DFT results

## Tl2TiTeO6 [R3]
r²SCAN+rVV10 results
bulk modulus K: 42 GPa

## NSc6Zr2 [C2/c, No. 15]
DFT (r2SCAN) results
bulk modulus K: 75 GPa

## calcite-type vanadium borate
r²SCAN+U results
bulk modulus K: 204 GPa

## As2In3NaSe2 [P-4m2, No. 115]
r²SCAN+rVV10 results
bulk modulus K: 43 GPa

## CuPb3Zr5 [P63/mcm, No. 193]
r²SCAN+rVV10 results
bulk modulus K: 114 GPa

## Ga6Sc5 [Cmmm, No. 65]
DFT (r2SCAN) results
bulk modulus K: 80 GPa

## rhombohedral potassium niobate
r²SCAN+rVV10 results
bulk modulus K: 136 GPa
experimental value: KNbO3 (orthorhombic, Amm2): bulk modulus = 143 GPa (300 K, isothermal, Murnaghan fit up to 12 GPa, X-ray diffraction under pressure)

## CuRb2S4Ta [Fddd, No. 70]
r²SCAN+rVV10 results
bulk modulus K: 23 GPa

## Nb2CuSi2 [Immm]
DFT (r2SCAN) results
bulk modulus K: 198 GPa

## Ba3SnN [P4/mmm]
DFT (r2SCAN) results
bulk modulus K: 37 GPa

## BaO11V6 [Cmcm, No. 63]
r²SCAN+U results
bulk modulus K: 188 GPa

## ordered Sn0.5Ge0.5O2 [P21/c, No. 14]
DFT (r2SCAN) results
bulk modulus K: 222 GPa

## CrB-type titanium monoboride
DFT (r2SCAN) results
bulk modulus K: 216 GPa

## antiperovskite Mg3NSb
DFT (r2SCAN) results
bulk modulus K: 86 GPa

## BiPbTl2 [P4mm, No. 99]
DFT-PBEsol results
bulk modulus K: 37 GPa

## La16OsPd15Sb32 [I-42m, No. 121]
r²SCAN+rVV10 results
bulk modulus K: 72 GPa